Simulation summary

PBE gives As substituting for Bi in PdBi (space group P63/mmc) (1 in 16) a ΔE_sub of 0.28 eV.
PBE predicts that ordered W0.5Mo0.5(010) (space group Cmmm) (film thickness 9.0 Å) has a workfunction of 4.76 eV.